Relaxed structures from a DFT study of interstitial H near the interface of monoclinic ZrO2(001) on amorphous SiO2

They can include metastable forms and reference structures, such as a clean host or a free molecule. Learned potentials proposed many of the starting structures, and made any amorphous part.

A periodic cell (HO356Si78Zr100, charge +1), relaxed in HSE06:
535
Lattice="11.6852 11.6515 0 -11.4247 11.6515 0 0 0 26.6745" pbc="T T T"
O -0.945 1.853 0.149
O 0.553 4.128 0.092
O 2.899 8.718 0.128
O -3.532 8.908 0.122
O 8.028 8.909 0.13
O -8.06 11.43 0.11
O 3.494 11.43 0.111
O -0.815 13.501 0.15
O 0.68 15.779 0.095
O 3.029 20.369 0.127
O 1.193 6.816 0.241
O 1.321 18.469 0.243
O -5.188 15.844 0.362
O 6.367 15.842 0.358
O 0.602 9.39 0.531
O -8.614 13.96 0.548
O 2.941 13.96 0.545
O 0.733 21.042 0.533
O -1.82 5.356 0.56
O -1.689 17.011 0.566
Zr -5.79 11.495 0.669
Zr 5.766 11.495 0.673
O -3.905 11.937 0.652
O 7.651 11.937 0.652
O -6.084 7.096 0.818
O 5.476 7.098 0.821
Zr 3.555 6.836 1.01
Zr -1.464 9.084 1
Zr 3.681 18.486 1.011
Zr -1.331 20.737 1.006
Zr 0.812 2.26 1.273
Zr -3.716 4.523 1.284
Zr 0.942 13.912 1.273
Zr -3.586 16.176 1.288
Zr -2.224 12.452 1.436
Zr 9.332 12.452 1.436
Zr -6.641 14.876 1.428
Zr 4.914 14.875 1.424
Zr 0.144 5.645 1.617
Zr -9.115 10.193 1.582
Zr 2.439 10.193 1.582
Zr 0.273 17.297 1.62
Zr -4.684 8.062 1.691
Zr 6.875 8.062 1.698
O 3.679 4.939 1.811
O -10.207 11.982 1.824
O 1.349 11.982 1.823
O 3.808 16.588 1.81
O -5.637 9.825 1.912
O 5.926 9.826 1.921
O -3.034 14.368 1.858
O 8.521 14.366 1.859
O -0.815 7.425 2.053
O -0.683 19.078 2.06
O -1.354 10.797 2.436
O 10.202 10.797 2.44
O -5.916 13.134 2.4
O 5.639 13.134 2.399
O -3.756 6.228 2.493
O -3.622 17.879 2.503
O 0.916 3.827 2.584
O -8.245 8.457 2.611
O 3.313 8.457 2.612
O 1.045 15.479 2.586
O -2.854 8.739 2.748
O -0.628 1.766 2.788
O 1.737 6.33 2.843
O 8.703 8.738 2.76
O -7.659 11.057 2.826
O 3.899 11.056 2.825
O -0.498 13.417 2.788
O 1.869 17.981 2.844
O -5.055 15.703 2.88
O 6.498 15.701 2.876
O -1.141 5.172 3.264
O 1.258 9.828 3.299
O -3.227 12.223 3.318
O 8.324 12.219 3.318
O -7.866 14.532 3.268
O 3.687 14.53 3.264
O -1.008 16.826 3.271
O 1.387 21.48 3.301
O -5.62 7.658 3.526
O 5.936 7.656 3.53
Zr 2.658 4.663 3.742
Zr -1.974 7.04 3.747
Zr -11.199 11.664 3.699
Zr 0.355 11.664 3.698
Zr -4.214 13.972 3.737
Zr 7.341 13.972 3.736
Zr 2.788 16.313 3.741
Zr -6.669 9.44 3.783
Zr 4.887 9.438 3.785
Zr -1.841 18.691 3.757
Zr -2.811 10.401 4.12
Zr 8.745 10.403 4.125
Zr -7.418 12.727 4.054
Zr 4.137 12.726 4.053
Zr -0.606 3.398 4.191
Zr -5.183 5.755 4.199
Zr 1.792 8.017 4.159
Zr -0.475 15.048 4.193
Zr -5.047 17.406 4.207
Zr 1.922 19.67 4.16
O 4.375 5.431 4.529
O -4.832 10.115 4.502
O 6.727 10.104 4.519
O -9.467 12.446 4.459
O 2.089 12.444 4.459
O 4.501 17.082 4.527
O -2.617 3.061 4.559
O -0.225 7.615 4.613
O -2.486 14.716 4.559
O -0.093 19.266 4.621
O 1.304 3.678 5.145
O -0.935 10.659 5.078
O 10.621 10.658 5.083
O -5.529 12.995 5.071
O 6.027 12.992 5.073
O 1.436 15.33 5.147
O -3.284 5.991 5.153
O -7.893 8.334 5.198
O 3.664 8.332 5.199
O -3.149 17.643 5.168
O -0.299 1.481 5.39
O -2.506 8.451 5.416
O -7.119 10.809 5.394
O 4.44 10.809 5.394
O -0.166 13.134 5.388
O -4.747 15.462 5.442
O 6.805 15.461 5.436
O -2.371 20.101 5.437
O 2.105 6.124 5.455
O 2.232 17.776 5.458
O -7.806 13.732 5.941
O 3.75 13.737 5.938
O -0.977 4.438 5.997
O 1.375 9.064 5.951
O -3.206 11.415 5.957
O 8.35 11.425 5.958
O -0.845 16.089 6.003
O 1.504 20.715 5.955
O -5.551 6.667 6.088
O 6.009 6.675 6.095
Zr 1.611 1.752 6.333
Zr -5.211 11.052 6.337
Zr 6.347 11.055 6.341
Zr 1.741 13.403 6.33
Zr -3.004 4.096 6.39
Zr 3.967 6.41 6.422
Zr -0.606 8.687 6.389
Zr -2.872 15.741 6.397
Zr 4.096 18.067 6.422
Zr -0.471 20.338 6.397
Zr -1.446 12.076 6.738
Zr 10.113 12.076 6.739
Zr -6.07 14.429 6.747
Zr 5.484 14.434 6.744
Zr 0.778 5.109 6.82
Zr -3.793 7.413 6.821
Zr -8.42 9.742 6.781
Zr 3.134 9.74 6.777
Zr 0.911 16.76 6.82
Zr -3.659 19.059 6.838
O -9.389 11.544 7.093
O 2.177 11.547 7.093
O 4.417 4.581 7.195
O -4.766 9.206 7.153
O 6.819 9.216 7.188
O -2.367 13.915 7.19
O 9.19 13.916 7.195
O 4.545 16.238 7.197
O -0.133 6.917 7.287
O -0.009 18.565 7.296
O -0.598 10.377 7.677
O -5.18 12.725 7.696
O 6.37 12.731 7.703
O -0.478 22.03 7.684
O 1.653 3.398 7.757
O -2.928 5.721 7.809
O -7.534 8.04 7.81
O 4.032 8.04 7.81
O 1.779 15.052 7.761
O -2.791 17.364 7.836
O 0.114 1.294 8.006
O -6.715 10.605 7.98
O 4.846 10.602 7.978
O 0.249 12.947 8.001
O -4.333 15.306 8.048
O 7.223 15.309 8.038
O 2.484 5.965 8.085
O -2.109 8.257 8.086
O 2.606 17.619 8.09
O -1.974 19.903 8.123
O 2.017 9.379 8.543
O 2.14 21.033 8.549
O -2.545 11.739 8.555
O 8.986 11.726 8.56
O -7.123 14.108 8.579
O 4.421 14.112 8.573
O -0.324 4.747 8.665
O -4.85 7.096 8.728
O 6.703 7.088 8.735
O -0.198 16.4 8.675
Zr -10.453 11.211 8.932
Zr 1.098 11.207 8.923
Zr -3.452 13.541 8.945
Zr 8.113 13.556 8.94
Zr 3.348 4.245 9.02
Zr -5.836 8.888 8.99
Zr 5.713 8.879 8.989
Zr 3.479 15.908 9.023
Zr -1.238 6.572 9.122
Zr -1.098 18.214 9.129
Zr -6.691 12.264 9.32
Zr 4.845 12.274 9.309
Zr 0.157 2.929 9.416
Zr -2.108 9.927 9.386
Zr 9.448 9.937 9.391
Zr 0.295 14.574 9.415
Zr -4.402 5.264 9.469
Zr 2.506 7.624 9.483
Zr -4.271 16.903 9.479
Zr 2.639 19.283 9.491
O -8.697 11.907 9.713
O 2.858 11.897 9.72
O -4.096 9.605 9.783
O -1.84 2.44 9.936
O 7.463 9.551 9.864
O -1.705 14.095 9.936
O -6.274 16.579 9.921
O 5.273 16.578 9.927
O 0.539 7.164 9.97
O 0.649 18.837 9.984
O -0.23 10.227 10.234
O -0.116 21.875 10.241
O -4.799 12.512 10.295
O 6.754 12.483 10.309
O 2.02 3.209 10.351
O -2.546 5.416 10.437
O -7.121 7.81 10.433
O 4.436 7.815 10.434
O 2.154 14.862 10.356
O -2.416 17.096 10.508
O 0.474 0.987 10.615
O -6.361 10.305 10.567
O 5.184 10.321 10.554
O 0.609 12.644 10.605
O -4.006 14.965 10.584
O 7.528 14.959 10.566
O 2.872 5.634 10.679
O 2.989 17.293 10.681
O -1.773 7.955 10.797
O -1.672 19.594 10.872
O 2.116 8.931 11.148
O -7.074 13.29 11.109
O 4.483 13.298 11.102
O -2.521 11.047 11.183
O 9.021 11.043 11.199
O 2.247 20.574 11.157
O -0.222 3.912 11.299
O -0.092 15.557 11.303
Zr -2.266 3.669 11.634
O -4.807 6.187 11.59
Zr 7.081 10.667 11.58
Zr -9.086 12.868 11.583
Zr 2.467 12.861 11.586
Zr -2.126 15.257 11.644
O -4.668 17.851 11.589
Zr 4.744 5.964 11.678
Zr -4.434 10.54 11.662
Zr 4.877 17.633 11.681
Zr 0.107 8.309 11.768
Zr -5.252 13.871 11.833
Zr 6.294 13.918 11.83
Zr 0.259 19.975 11.79
Zr -7.682 9.55 11.943
Zr 3.854 9.539 11.927
Zr -0.722 11.617 11.88
Zr 10.831 11.64 11.898
Zr 1.568 4.63 12.077
Zr 1.707 16.273 12.072
O -3.96 8.838 12.436
O -8.512 11.235 12.38
O 3.095 11.247 12.398
Zr -2.847 18.59 12.389
Zr -3.082 7.102 12.472
O 7.552 8.842 12.544
O -6.382 15.529 12.547
O 1.483 6.936 12.607
O 5.158 15.526 12.568
O 1.606 18.582 12.622
O -0.477 9.909 12.738
O -0.35 21.572 12.744
O 2.573 2.918 12.903
O -4.174 12.344 12.929
O 7.364 12.379 12.915
O -1.729 13.305 12.88
O 9.813 13.307 12.882
O 2.696 14.559 12.904
O -7.54 7.784 13.048
O -2.117 4.981 13.144
O 4.02 7.793 13.053
O -6.061 10.616 13.135
O 5.554 10.595 13.132
O -3.738 14.745 13.091
O 7.801 14.772 13.084
O -2 16.66 13.136
O -10.749 12.27 13.229
O 0.828 12.256 13.2
O 3.316 5.459 13.311
O -0.982 7.117 13.251
O 3.437 17.104 13.318
O -0.828 18.749 13.28
H 7.201 8.833 13.442
Si 2.734 6.946 13.627
O -6.624 13.26 13.648
Si -7.391 14.768 13.594
Si 4.149 14.754 13.606
Si 2.865 18.594 13.633
O 0.479 4.833 13.682
O 4.916 13.245 13.653
Si -3.134 13.367 13.707
Si 8.413 13.399 13.7
O 0.606 16.445 13.683
Si -0.879 5.624 13.992
Si -0.73 17.251 14.004
O 1.599 9.865 14.3
Si -6.374 11.714 14.282
Si 5.195 11.701 14.272
O 1.717 21.527 14.312
O -3.296 18.699 14.384
O -3.387 7.014 14.451
Si -10.738 11.338 14.539
Si 0.838 11.332 14.518
O 2.307 7.456 15.104
O -0.661 11.071 15.12
O 3.964 11.105 15.089
O 10.87 11.061 15.13
O -7.63 11.171 15.096
O -7.476 15.216 15.097
O 4.05 15.198 15.109
O 2.439 19.114 15.108
O -3.218 13.342 15.328
O 8.322 13.366 15.321
O -5.281 11.907 15.439
O 6.288 11.903 15.428
O -1.046 5.402 15.588
Si 1.637 8.854 15.585
O 9.089 9.129 15.642
O -0.92 17.007 15.59
Si 1.771 20.511 15.592
O -2.47 9.163 15.669
O -9.927 12.003 15.791
O 1.672 12.006 15.75
Si -3.089 19.341 15.845
Si -3.212 7.72 15.88
O 0.105 8.726 16.058
Si -1.083 9.844 16.106
O 0.239 20.373 16.069
Si -0.963 21.476 16.106
Si -8.629 11.196 16.346
Si 2.947 11.18 16.327
Si -4.526 13.038 16.295
Si 7.022 13.044 16.292
O -4.662 7.915 16.539
O 6.888 7.912 16.507
O -5.418 14.39 16.512
O 6.112 14.381 16.516
Si -6.811 15.242 16.556
Si 4.721 15.236 16.565
O 2.517 9.649 16.699
O -9.031 9.654 16.703
O 4.768 5.159 16.891
O 4.878 16.805 16.893
O -2.29 18.522 17.012
Si -1.176 5.864 17.131
O -2.394 6.919 17.052
Si -1.059 17.484 17.13
O -7.912 14.595 17.531
O 3.622 14.594 17.546
O 0.203 6.563 17.606
O -1.2 10.425 17.59
O 10.312 10.385 17.593
O -8 11.95 17.611
O 3.575 11.948 17.584
O 0.308 18.205 17.602
O -6.903 7.731 17.707
O 4.666 7.73 17.71
O -4.204 12.404 17.743
O 7.35 12.405 17.736
Si -5.405 8.361 17.884
Si 6.167 8.353 17.872
Si 4.24 6.189 18.03
O 6.391 9.943 17.976
O -5.195 9.954 17.984
Si 4.356 17.844 18.027
O -1.421 4.7 18.272
O 2.66 6.085 18.266
O -1.3 16.333 18.281
O 2.774 17.747 18.256
Si -8.339 13.322 18.41
Si 3.207 13.302 18.404
O 1.516 1.681 18.749
O 1.636 13.277 18.739
Si -4.475 11.165 18.783
Si 7.083 11.168 18.78
Si 1.205 6.427 18.86
Si 1.32 18.083 18.852
Si -1.416 10.702 19.154
Si 10.135 10.709 19.153
O -4.861 7.741 19.292
O 6.722 7.725 19.272
O 5.023 5.712 19.355
O -3.021 10.793 19.415
O 8.534 10.82 19.433
O 5.135 17.369 19.356
O -0.638 12.06 19.535
O 10.936 12.066 19.484
O 1.266 7.798 19.691
O -7.418 13.376 19.716
O 4.122 13.356 19.715
O 1.371 19.459 19.676
Si -0.749 4.406 19.752
O 0.634 5.253 19.814
Si -0.614 16.049 19.759
O 0.759 16.91 19.812
Si 0.392 1.474 19.9
O -5.54 11.508 19.947
O 6.005 11.498 19.934
Si 0.525 13.11 19.911
O -0.391 2.868 20.047
O -0.732 9.513 20.021
O -0.237 14.516 20.046
O -0.609 21.184 20.038
Si 6.199 6.47 20.148
Si -5.375 6.475 20.153
O -4.139 5.483 20.394
O -3.992 17.13 20.397
O -9.728 10.195 20.515
O 1.826 10.196 20.518
Si 0.71 9.01 20.573
Si 0.834 20.668 20.574
Si 4.968 12.442 20.732
Si -6.584 12.451 20.734
O -1.722 4.843 20.972
O -1.583 16.48 20.983
O -10.243 12.63 21.248
O 1.325 12.631 21.258
Si -3.184 5.015 21.608
O -6.04 6.867 21.587
O 5.531 6.87 21.579
Si -9.339 11.319 21.631
Si 2.222 11.314 21.638
O -7.736 11.644 21.58
O 3.826 11.633 21.589
O -5.611 13.412 21.58
O 5.945 13.411 21.565
Si -3.045 16.661 21.617
O 0.551 8.575 22.131
O -6.152 15.908 22.095
O 5.395 15.903 22.095
O 0.683 20.227 22.13
O -3.646 15.249 22.206
O 7.903 15.251 22.196
Si -5.156 14.68 22.444
Si 6.395 14.677 22.436
Si 5.099 5.76 22.678
Si 5.221 17.405 22.682
O -3.196 6.19 22.75
O -3.057 17.84 22.756
O -9.801 10.691 23.076
O 1.758 10.686 23.081
O 3.608 5.883 23.229
O 3.731 17.527 23.234
Si 0.779 9.424 23.488
Si 0.909 21.078 23.487
O -5.48 5.908 23.957
O -5.345 14.149 23.972
O 6.207 14.14 23.963
O -5.345 17.564 23.955
Si -4.067 6.65 24.055
O -0.641 9.925 24.052
Si -3.93 18.303 24.058
O -0.512 21.577 24.051
O -4.312 8.225 24.313
O 7.251 8.226 24.317
O -1.189 12.362 24.441
O 10.367 12.364 24.443
O -0.198 3.007 24.519
O 1.741 4.713 24.457
O -0.076 14.659 24.522
O 1.87 16.352 24.461
O -3.151 10.48 24.566
O 8.404 10.484 24.573
Si 3.253 5.205 24.664
O 1.363 8.492 24.675
O -7.867 13.114 24.681
O 3.688 13.11 24.679
Si 3.38 16.849 24.669
O 1.494 20.148 24.675
O -0.73 5.534 24.853
Si -1.632 10.863 24.89
Si 9.925 10.865 24.893
O -0.598 17.187 24.857
Si -6.587 14.108 24.983
Si 4.969 14.103 24.98
O -7.242 15.575 25.035
O 4.316 15.57 25.037
Si 0.358 4.389 25.156
Si 0.485 16.038 25.16
Si -0.346 1.63 25.305
Si -4.163 9.476 25.35
Si -0.218 13.279 25.305
O -3.302 6.075 25.367
Si 7.396 9.476 25.356
O -3.17 17.726 25.372
O 3.472 6.236 25.835
O -5.493 10.276 25.774
O 6.063 10.271 25.781
O -10.27 12.737 25.761
O 1.284 12.737 25.759
O 3.596 17.881 25.838
Si -1.767 6.254 25.857
Si -1.635 17.907 25.862
O -1.322 7.765 26.102
Si -8.635 12.762 26.068
Si 2.919 12.76 26.067
O -1.19 19.418 26.106
Si 1.402 8.297 26.275
Si 1.531 19.95 26.275
O -6.158 13.511 26.446
O 5.399 13.507 26.444
O -1.498 10.849 26.511
O 10.061 10.85 26.514
